Simulation summary

gaseous Nb(SiH3)Cl4, name: tetrachloro(silyl)niobium by ωB97X-D3(BJ) -> distance between Nb and Si 2.593 Å, shortest Nb–Cl bond length (central atom to ligand) 2.249 Å, longest centre–ligand distance r$_{max}$(Nb–Cl) 2.294 Å, narrowest Cl–Nb–Cl angle 95 degrees, largest ∠Cl–Nb–Cl 153 degrees, narrowest Cl–Nb–Si angle 77 degrees
Ti(OiPr)4 adsorbed on bare NiSi(010), in the setting Pnma, whose b is the shortest axis, intact molecule, surface coverage 0.44 nm^-2 by r²SCAN+rVV10 (remark: partly dissociated, with a bond stretched by over 18%; the thin slab distorts; the surface is metastable, as it has a lower form) -> surface deformation energy 0.31 eV, ΔE$_{def}$ of the adsorbate 3.19 eV, adsorbate-surface interaction energy E$_{int}$ at the adsorbed geometry -7.09 eV, nonlocal dispersion contribution to the adsorption energy -1.25 eV
InGaZnO$_4$ (amorphous), In atom (neighbours O at 2.04, 2.07, 2.11, 2.15 and 2.20 Å; nearest metal Ga at 3.19 Å; 4.93 Å from the defect) at an O vacancy holding one H (charge 0; as H on metal; the missing O was bonded to 2 Ga and 1 Zn; nearest metals Zn at 1.8 Å, Ga at 1.9 Å, Ga at 1.9 Å, Zn at 3.2 Å and In at 3.3 Å) by r²SCAN (remark: a learned potential made the glass; it may ionize in a larger cell; this form is never the stable one in HSE06) -> atomic s spin population ρ$_s$ in the PAW sphere 0.003 electrons, p spin population ρ$_p$ inside the atom's PAW sphere 0.002 electrons, d-orbital spin population in the atom's PAW sphere 0.001 electrons
isolated neutral Al–Ru atom pair, lowest state found, positive when the dipole vector (− to +) points toward Ru by scalar-relativistic r²SCAN -> dipole moment function μ(R) at R = 0.5 Å 1.78 D, dipole moment function μ(R) at R = 0.6 Å 1.65 D, dipole moment function μ(R) at R = 0.7 Å 2.17 D, dipole moment function μ(R) at R = 0.8 Å 1.40 D, dipole moment function μ(R) at R = 0.9 Å 0.55 D, dipole moment function μ(R) at R = 1 Å 1.70 D